Calculated properties

The (11-1) surface plane of Zr<sub>3</sub>Pt<sub>2</sub>CuIn<sub>2</sub>Sb in Cm, monoclinic was studied in r2SCAN, where its surface formation energy equals 1.6 J/m2.
InNb<sub>8</sub>O<sub>14</sub> (indium niobium oxide) in Pbam, orthorhombic was studied in r2SCAN, where its mean atomic volume equals 12 A^3/atom.
Within HSE06, CuReO<sub>4</sub> (copper rhenium oxide) in P2/c, monoclinic is found to have a calculated smallest valence-to-conduction band separation at the same k-point of 0.95 eV and a calculated band-gap energy (incl. SOC) of 0.74 eV.
pyrochlore Sn<sub>2</sub>Ta<sub>2</sub>O<sub>7</sub> was studied in r2SCAN+rVV10, where its formation energy equals -2.4 eV per atom.
Within r2SCAN, the (211) surface of Ca3MgO in Pm-3m is found to have a surface formation energy of 0.7 J/m2.
Within r2SCAN, ThCr2Si2-type ScCo<sub>2</sub>Si<sub>2</sub> is found to have a net magnetic moment μ of 0.0 μB per atom.
Within HSE06+TS (on r2SCAN+rVV10's structures), TlO(OH) in R3m, rhombohedral (scheme: MBD-FI, parts: layers) is found to have a HSE06 exfoliation energy E<sub>exf</sub> with TS dispersion correction of 68.2 meV/Å^2.
Ti<sub>16</sub>Os<sub>16</sub>Ir<sub>16</sub>Ga<sub>15</sub>Ge in I-43m, cubic was studied in r2SCAN, where its density ρ equals 14.67 g/cm^3, its formation energy ΔE<sub>cp</sub> relative to the most competing phases equals 13 meV per atom, its crystal binding energy relative to isolated atoms equals 6.41 eV per atom and its N(E<sub>F</sub>) equals 0.29 per eV per atom.
Within r2SCAN, intermetallic NiCu<sub>2</sub>Zn in P4/mmm, tetragonal is found to have a calculated energy band gap of 0.0 eV.
TlSc<sub>23</sub>Se<sub>24</sub>S<sub>24</sub> in P1, triclinic was studied in r2SCAN, where its bulk modulus B<sub>0</sub> equals 54 GPa.
Within r2SCAN, Sc<sub>2</sub>Ge<sub>2</sub>Te<sub>5</sub> in P-3m1, trigonal is found to have a mean atomic volume of 29 A^3/atom.
Within r2SCAN, Sc<sub>4</sub>TaN<sub>4</sub> (scandium tantalum nitride) in P3m1, trigonal (remark: the magnetic order is undecided) is found to have a maximum atomic magnetic moment μ<sub>max</sub> of 0.15 Bohr magnetons, a magnetization of 0.10 T, an absolute spin polarisation at the Fermi level of 5 % and an energy by which FM order is favored over the best competing order of 0.0 meV per magnetic atom.
MgScO(BO<sub>3</sub>) in Pmc2<sub>1</sub>, orthorhombic was studied in HSE06, where its calculated energy band gap equals 5.3 eV.
Within r2SCAN+rVV10, CrTa<sub>2</sub>Re<sub>2</sub>O<sub>15</sub> (chromium tantalum rhenium oxide) in C2, monoclinic is found to have a mean atomic volume of 13 A^3/atom.
The (310) surface plane of Ga<sub>2</sub>SiO<sub>5</sub> in C2/c, monoclinic was studied in r2SCAN, where its surface formation energy equals 1.4 J/m2.
InSnS2Cl in Pnma was studied in HSE06, where its calculated energy band gap equals 2.0 eV.
Within r2SCAN+rVV10, the (10-2) surface plane of SnCl<sub>4</sub> (tin chloride) in P2<sub>1</sub>/c, monoclinic is found to have a surface formation energy of 0.1 J/m2.
The (10-10) surface plane of Ho<sub>2</sub>ScHfRe<sub>6</sub>Os<sub>2</sub> in P3m1, trigonal was studied in PBEsol, where its surface formation energy equals 2.6 J/m2.
Within HSE06 (on a learned potential's structures, which DFT didn't relax again where its forces were small, with any size correction from that potential's own relaxations, and in HSE06's lattice), MgZn6O7 in R3 (ion: Cu, by: interstitial, directions: 1) is found to have a lowest barrier to long-range interstitial Cu migration with the HSE06 hybrid functional of 0.93 eV.
Within HSE06, Na4RuH6 in P4/mnc is found to have a calculated energy band gap of 3.4 eV.
Within HSE06, Sr<sub>2</sub>Bi<sub>2</sub>HfTa<sub>2</sub>O<sub>12</sub> in Pc, monoclinic is found to have a calculated smallest valence-to-conduction band separation at the same k-point of 3.69 eV.
Within r2SCAN, Li<sub>2</sub>CdGeS<sub>4</sub> in I-4, tetragonal is found to have a formation energy of -1.0 eV per atom.
Within r2SCAN, NpB<sub>2</sub> (neptunium boride) in P6/mmm, hexagonal is found to have a formation energy of -0.6 eV per atom.
Within r2SCAN, MgIr<sub>2</sub>O<sub>6</sub> (magnesium iridium oxide) in P4<sub>2</sub>/mnm, tetragonal is found to have a formation energy of -1.3 eV per atom.